Calculated properties

monoclinic tantalum niobium oxide (TaNbO5) [P2_1/m] by HSE06@PBE => computed band gap 4.13 eV
Ag2PbSiS4 [C2/m] by DFT (PBE) => computed band gap 0.27 eV; vs experimental value: Ag2PbSiS4 (orthorhombic): band gap = 1.87 eV
rhombohedral Cs2FCl [R-3m], +2.4% biaxial strain in the (0001) plane by DFT-LDA => computed band gap 4.61 eV
orthorhombic hafnium zirconium selenide (Hf3ZrSe8) [Cmmm] by r²SCAN+rVV10 => computed band gap 0.00 eV
AlBAs2 [Pmm2] by rev-vdW-DF2 => computed band gap 0.37 eV
rhombohedral SnSi6Ge7 [R3], +0.8% biaxial strain in the (0001) plane by PBE0@PBE => computed band gap 1.67 eV
thortveitite-type In2Ge2O7 [C2/m], -1.6% uniaxial strain along [100] by DFT (PBE) => computed band gap 1.87 eV; vs experimental value: unstrained In2Ge2O7 (C2/m): band gap = 4.43 eV
tetragonal ZnMg3S2Se2 [I4/mmm], +2.25% uniaxial strain along [100] by HSE06@PBE => computed band gap 1.06 eV
KSnP [P63mc] by GW (G0W0@PBE) => computed band gap 1.41 eV
cubic zinc chromium oxide (ZnCr2O4) [Fd-3m], +1.2% biaxial strain in the (001) plane by optB86b-vdW+U (remark: not the ground state) => computed band gap 2.77 eV
NbTi3O8 [P2/m], +3% shear strain between [010] and [001] by GFN1-xTB (tight binding) => computed band gap 0.00 eV
trigonal Al2GaSb2As [P3m1], +3% biaxial strain in the (10-10) plane by PBEsol+D3(BJ) (remark: doubtful: the gap is so narrow that the bands may be crossed or inverted) => computed band gap 0.05 eV